Simulation summary

When a Zr_Hf center in C4 Hf2 Ta1 V1 (R3̄m) (1 in 8) is calculated with HSE, the substitutional energy is 0.1 eV. We ran HSE on P substituting for Te in GaBiTe2 (R-3m) (1 in 14) (remark: doubtful) and found that its substitutional energy is 1.1 eV. We ran HSE on a Sc_Ca center (site 1 of 2) in Ca3 Mn1 N4 (Pmn2₁) (1 in 12) and found that its substitutional energy is -2.2 eV. When a W_Mo center in Mo1 Rh1 Zr2 (P4/mmm) (1 in 8) is calculated with HSE (remark: doubtful: it includes the strain energy of another functional's geometry), the substitutional energy is 0.4 eV. We ran r²SCAN+D3(BJ)-ATM on V substituting for Cd in CdHg2SeTe2 (I-4m2) (1 in 5) (remark: doubtful) and found that its substitutional energy is 0.7 eV. When a Sr_Mg center in normal spinel magnesium aluminium oxide (1 in 8) is calculated with r²SCAN (remark: doubtful), the substitutional energy is 2.1 eV. We ran GGA-PBEsol on a Mg_Zn center (4-fold site) in In1 La1 Zn3 (C2/m) (1 in 18) and found that its substitutional energy is 0.2 eV. We ran LDA on a Cl_Te center in Cu2 Hg1 Sn1 Te4 (I4̄2m) (1 in 16) (remark: doubtful: it includes the strain energy of another functional's geometry) and found that its substitutional energy is -0.4 eV. When a Pd_In center in indium monoantimonide (P3m1) (1 in 18) is calculated with GGA-PBEsol (remark: doubtful: it includes the strain energy of another functional's geometry), the substitutional energy is 1.0 eV. We ran MS1 on a S_As center (site 4 of 4) in Al1 As4 In6 P3 (Cm) (1 in 12) (remark: doubtful: it includes the strain energy of another functional's geometry) and found that its substitutional energy is -1.1 eV. We ran mBEEF on a Zr_Ca center (12-fold site) in B2 Ca3 Pd9 Sn1 (P3̄m1) (1 in 6) (remark: doubtful: it includes the strain energy of another functional's geometry) and found that its substitutional energy is -0.2 eV. We ran r²SCAN+D3(BJ) on Au substituting for Se in β-InSe (P63/mmc) (1 in 16) (remark: doubtful) and found that its substitutional energy is 2.5 eV. When a S_F center in a sheet of uranium difluoride dioxide (1 in 14) is calculated with r²SCAN, the substitutional energy is 5.7 eV. When a Pb_Ag center in Ag1 As1 Cu1 O4 (I4̄) (1 in 4) is calculated with HSE (remark: doubtful: it relaxed to a cell whose proportions differ from the given one's by over 8%), the substitutional energy is -0.6 eV. We ran r²SCAN on Se substituting for P (7-fold site) in Sc2Ru12P7 (P-6) (1 in 14) and found that its substitutional energy is 1.8 eV. We ran LDA on Ge substituting for Sn in Ca3ZnAl3Sn2 (P31m) (1 in 12) (remark: doubtful: it includes the strain energy of another functional's geometry) and found that its substitutional energy is -0.1 eV. When a Se_P center (next to 1 Al and 3 In) in Al1 In3 P2 Sb2 (Pm) (1 in 8) is calculated with mBEEF (remark: doubtful: it includes the strain energy of another functional's geometry), the substitutional energy is 0.5 eV. When In substituting for Ge (site 1 of 3) in Ca2Ir3NiGe4 (C222) (1 in 12) is calculated with r²SCAN, the substitutional energy is 0.6 eV. When Al substituting for Sn (next to 6 Pd and 3 Pt) in PdPtSn (P-62m) (1 in 9) is calculated with r²SCAN, the substitutional energy is -0.9 eV. When a Cu_Au center in Au1 Hf1 In1 (Cmcm) (1 in 10) is calculated with PET-OMat-S (machine-learned potential), the substitutional energy is 0.8 eV. When a Hf_V center in Cr3 Ir1 V4 (P4/mmm) (1 in 16) is calculated with PET-OMAD-S (machine-learned potential), the substitutional energy is 0.9 eV. When a Ti_Ta center in rock-salt tantalum(IV) carbide (Fm3̄m) (1 in 27) is calculated with PET-MAD-S 1.6 (machine-learned potential), the substitutional energy is -1.0 eV. We ran MS-PBEl on a Zr_Pd center in B2 PdAl (Pm3̄m) (1 in 16) (remark: doubtful: it includes the strain energy of another functional's geometry) and found that its substitutional energy is 2.4 eV. When As substituting for Si in FeSi (Pm-3m) (1 in 16) is calculated with MS-PBEl (remark: doubtful: it includes the strain energy of another functional's geometry), the substitutional energy is 2.1 eV. When Be substituting for Sn in L12 Pt3Sn (Pm-3m) (1 in 8) is calculated with r²SCAN, the substitutional energy is 0.5 eV. We ran HSE on Co substituting for Ru in La5Ru2Au (Fmmm) (1 in 8) and found that its substitutional energy is 1.5 eV. We ran GGA-PBEsol on a Co_Cu center (site 5 of 5) in Cu5 Pt1 (Cm) (1 in 30) and found that its substitutional energy is 0.6 eV. We ran HSE on an Au_Rh center in Mn1 Rh1 Si1 (Pnma) (1 in 8) and found that its substitutional energy is 2.4 eV. We ran optB88-vdW on a Ge_Al center (13-fold site) in Al8 Cu1 Rh2 (C2/m) (1 in 24) (remark: doubtful: it includes the strain energy of another functional's geometry) and found that its substitutional energy is 0.6 eV. When an Ag_Cu center in Ba2 Cu1 P1 Pd6 (R3̄m) (1 in 4) is calculated with r²SCAN, the substitutional energy is 0.6 eV. When an Ag_Co center in Co1 Si1 Ti1 (P6̄2m) (1 in 9) is calculated with TM (remark: doubtful: it includes the strain energy of another functional's geometry), the substitutional energy is 1.8 eV. We ran r²SCAN+D3(BJ) on a Br_Se center (site 2 of 6) in Hf1 Se6 Te2 Zr3 (P3m1) (1 in 18) and found that its substitutional energy is 0.1 eV.